AgCrTiS$_4$ (Imma, No. 74) was studied in r2SCAN, where its net spin moment equals 0.43 μB per atom. NiCu (C2/m, No. 12) was studied in WC, where its net spin moment equals 0.13 μB per atom. Within LDA, a sheet of TiPS3 (R-3) (1 layer) (remark: doubtful) is found to have a net spin moment of 0.00 μB per atom. A 2D sheet of VPBr (P6$_3$mc, No. 186) (2-layer-thick film) was studied in r2SCAN+rVV10, where its net spin moment equals 0.23 μB per atom. MgMnS$_2$ (Cm, No. 8) was studied in PBE (remark: not the ground state), where its net spin moment equals 1.25 μB per atom. a (100)-oriented PtNi$_3$ surface (C2/m, No. 12) (8.5 Å thick film) was studied in LDA, where its net spin moment equals 0.63 μB per atom. Within PBEsol, a sheet of VSn2S2Se4 (C2/m) (2 layers) (remark: doubtful: the cells may differ in a second way, such as a distortion that only some of them made, so their differences needn't come from the stated change) is found to have a net spin moment of 0.10 μB per atom. a (001)-oriented face-centered cubic Ni surface (5.2 Å thick film) was studied in PBE, where its net spin moment equals 0.68 μB per atom. Within PBE, a 2D sheet of AgP$_2$VSe$_6$ (C2, No. 5) (1-layer) is found to have a net spin moment of 0.20 μB per atom. Within PBE, EuMnO$_2$ (R$\bar{3}$m, No. 166) (remark: not the ground state) is found to have a net spin moment of 2.87 μB per atom. CoCu (P2/m, No. 10) was studied in PBEsol, where its net spin moment equals 0.82 μB per atom. CoFe (Cmmm, No. 65) was studied in LDA (VWN), where its net spin moment equals 2.10 μB per atom. In the lab, CoFe (CsCl type (B2), Pm-3m) shows a saturation moment per atom of 2.35 μB (atomically ordered). Within r2SCAN, a thin (111)-oriented layer of PtFe$_3$ (~8 Å thick, outermost Pt replaced by Pd) is found to have a net spin moment of 2.30 μB per atom. Within PBE+U, HoBi (Fm-3m) is found to have a net spin moment of 1.89 μB per atom. CoCu$_3$ (Cmcm, No. 63) was studied in r2SCAN, where its net spin moment equals 0.45 μB per atom. a (10$\bar{1}$0)-oriented CrMnTe$_2$ surface (P$\bar{3}$m1, No. 164) (10.6 Å thick film) was studied in PBEsol, where its net spin moment equals 1.84 μB per atom. Within optB88-vdW, a (110)-oriented IrCoCdSi surface (P4mm, No. 99) (4.0 Å thick film) is found to have a net spin moment of 0.33 μB per atom. CuNi$_2$I$_6$ (C2/m, No. 12) was studied in HSEsol (remark: not the ground state), where its net spin moment equals 0.41 μB per atom. Within PBE+U, beta-Mn2V2O7 (C2/m) is found to have a net spin moment of 0.91 μB per atom. Within PBEsol, a (100)-oriented CoCu$_2$ surface (C2/m, No. 12) (18.4 Å thick film) is found to have a net spin moment of 0.49 μB per atom. Within PBEsol, the (110) surface of FeCoPd (I4mm) (5.8 Å film) is found to have a net spin moment of 1.69 μB per atom. a (001)-oriented B20 MnSi surface (P2$_1$3, No. 198) (4.5 Å thick film) was studied in RPBE, where its net spin moment equals 1.17 μB per atom. Within LDA, Fe$_2$SnSi (P$\bar{6}$m2, No. 187) is found to have a net spin moment of 0.57 μB per atom. Within PBEsol, the (110) surface of Fe2NiSi (F-43m) (5.9 Å film) is found to have a net spin moment of 1.15 μB per atom.